Calculated properties

MoCo$_6$Ti$_5$ (Cmmm) by DFT-PBEsol -> density of states within about 0.4 eV of the Fermi level 1.091 states/eV per atom, spin polarisation near the Fermi level 5.30 %, largest spin moment on one atom 1.101 μB
Y$_3$PbC (Pm-3m) by TM -> volume 23.3 Å³ per atom
BeHg$_2$Te$_3$ (Cmc2$_1$) by DFT-r2SCAN -> mean electron effective mass 0.07 electron masses
Hf$_4$InC$_3$ (P6$_3$/mmc) by DFT-PBEsol -> reflectance at 589 nm 46.14 %, refractive index at 589 nm 3.247, refractive index at 193 nm 1.914, extinction coefficient at 193 nm 1.845
Ti$_5$Ir (P4/mmm) by optB88-vdW (remark: doubtful: it includes the strain energy of another functional's geometry) -> formation energy -0.32 eV per atom
Ti6IrBi (Pm-3) by HISS (remark: without LO-TO splitting) -> highest zone-center phonon frequency 360 cm⁻¹
Zr$_8$CuNiGa$_2$ (P422) by DFT-HSE06 -> computed band gap 0.00 eV
CuAgIrBr$_6$ (R3), +1.2% biaxial strain in the (0001) plane by optPBE-vdW (remark: doubtful: the smearing may have much effect on the result) -> net magnetic moment 0.10 μB per atom
PbVO$_3$ (P2$_1$/m), spins alternating (010) planes by mBJ -> computed band gap 2.35 eV
Ti$_3$TaMg$_2$C$_2$ (P3m1) by DFT-PBEsol (remark: without LO-TO splitting) -> highest zone-center phonon frequency 671 cm⁻¹
C9H8BrNS (P-1, triclinic) by HSE06+D3(BJ) -> computed band gap 2.91 eV
H$_3$Se$_2$ (P1), at 1 GPa by HSE06+BSE -> binding energy of the lowest direct exciton 1.328 eV, energy of the lowest bright exciton 3.305 eV
cesium hexafluorobromate(V) (R-3m) by DD-r2SCANH -> computed smallest direct gap 7.852 eV
LaScPtPdZn4 (Amm2) by DFT-PBEsol -> computed band gap 0.00 eV
TiCo (Pm-3m), -1% biaxial strain in the (110) plane by PBEsol+SOC -> density of states within about 0.2 eV of the Fermi level 1.175 states/eV per atom, largest spin moment on one atom 0.672 μB, largest orbital moment on one atom, in size 0.025 μB
Pb2TiO4 (I4/mmm), on the lattice of Ca2TiO4 by TASK (remark: doubtful) -> mean electron effective mass 0.70 electron masses